Calculations on a W_Mo center in molybdenum aluminum carbide Mo₃Al₂C (space group P4₁32) (1 of 12 replaced) with PET-OMat-S (machine-learned potential) yield a ΔE_sub of 0.24 eV. Calculations on a Sn_Zr center (next to 2 C and 4 N) in Hf₃Zr₃CN₃ (space group P1) (1 of 9 replaced) with DFT-r2SCAN yield a ΔE_sub of 5.79 eV. With r2SCAN+D3(BJ), we obtain for a Br_S center in CdI2-type SiS₂ (1 of 36 replaced) a ΔE_sub of 0.75 eV. Calculations on Zn substituting for Li in RbLiMoO4 (space group Cc) (1 in 4) with DFT-PBEsol yield a ΔE_sub of 3.41 eV. With r2SCAN+rVV10, we obtain for Mn substituting for Mo (15-fold site) in Mo4Ni3 (space group Cmmm) (1 in 16) (remark: doubtful: it includes the strain energy of another functional's geometry) a ΔE_sub of -0.32 eV. Calculations on an In_Se center (site 2 of 2) in gallium selenide GaSe (space group P-6m2) (1 of 16 replaced) with r2SCAN+D3(BJ) (remark: doubtful) yield a ΔE_sub of 3.36 eV. With rev-vdW-DF2, we obtain for Pb substituting for Bi in Bi2O2Te (space group I4/mmm) (1 in 10) (remark: doubtful: it includes the strain energy of another functional's geometry) a ΔE_sub of -0.01 eV. Calculations on an As_Si center (site 1 of 3) in strontium gallium silicide Sr₄GaSi₃ (space group Pmm2) (1 of 12 replaced) with AM05 (remark: doubtful: it includes the strain energy of another functional's geometry) yield a ΔE_sub of -0.72 eV. With r2SCAN+rVV10, we obtain for a Cu_Pt center (site 1 of 4) in titanium platinum germanide Ti₂Pt₉Ge (space group P4/mmm) (1 of 18 replaced) a ΔE_sub of 0.26 eV. With DFT-HSE06, we obtain for a Ni_Cu center in potassium copper phosphide K₂CuP (space group Cmcm) (1 of 8 replaced) a ΔE_sub of -0.08 eV. With OFR2, we obtain for an Au_Pt center (9-fold site) in Hf-Pt-Al compound HfPtAl (space group P-62c) (1 of 12 replaced) (remark: doubtful: it includes the strain energy of another functional's geometry) a ΔE_sub of 1.40 eV. Calculations on a Pd_B center in wurtzite BP (1 of 36 replaced) with DFT-r2SCAN (remark: doubtful) yield a ΔE_sub of 3.65 eV. With PET-MAD-S 1.6+D3(BJ) (machine-learned potential), we obtain for As substituting for Se in Hf2TiS4Se2 (space group P-3m1) (1 in 8) a ΔE_sub of 2.17 eV. Calculations on a Ge_Co center in L21 Co₂FeSi (1 of 16 replaced) with MACE-MPA-0 (machine-learned potential) yield a ΔE_sub of 2.20 eV. With DFT-HSE06, we obtain for a Zr_Ca center in cubic antiperovskite Ca₃GeO (space group Pm-3m) (1 of 21 replaced) (remark: doubtful: it includes the strain energy of another functional's geometry) a ΔE_sub of 1.89 eV. With DFT-r2SCAN, we obtain for a Cd_Au center in Y-Rh-Au compound Y₂Rh₃Au (space group R-3m) (1 of 4 replaced) a ΔE_sub of 0.76 eV. Calculations on Sn substituting for Bi in AuInBi (space group C2/m) (1 in 8) with DFT-PBEsol yield a ΔE_sub of 0.00 eV. With DFT-PBEsol, we obtain for a Na_Mg center (site 2 of 2) in magnesium bismuth oxide MgBiO₃ (space group R3) (1 of 8 replaced) a ΔE_sub of 3.24 eV. Calculations on an I_Se center (site 3 of 4) in Cd₂ZnSSe₂ (space group Pm) (1 of 8 replaced) with DFT-PBEsol yield a ΔE_sub of 1.06 eV. Calculations on Li substituting for Mg in Mg3RhPd2Ga3 (space group P-62m) (1 in 9) with DFT-r2SCAN yield a ΔE_sub of 0.17 eV. Calculations on a Na_In center in chalcopyrite AgInSe₂ (1 of 8 replaced) with PET-OMat-S (machine-learned potential) yield a ΔE_sub of 0.91 eV. With DFT-r2SCAN, we obtain for a Zn_Ge center in tantalum germanide TaGe₂ (space group P3₂12) (1 of 18 replaced) a ΔE_sub of -0.09 eV. With DFT-r2SCAN, we obtain for I substituting for Se in TiSn3S6Se2 (space group C2) (1 in 4) a ΔE_sub of -0.13 eV. Calculations on a Ga_Cd center in cadmium fluoride CdF₂ (space group P4₂/mnm) (1 of 8 replaced) with r2SCAN+SOC yield a ΔE_sub of 0.07 eV.